Computed values

Pd2 Pt9 Ti1 [P4/mmm], cadmium-on-palladium substitution, 1 out of 4 / DFT (PBEsol) / substitutional energy: -0.6 eV
B2 Fe4 Mn1 P1 [Fmmm], tellurium-on-phosphorus substitution, 1 out of 4 / DFT (r2SCAN) (remark: doubtful) / substitutional energy: 3.5 eV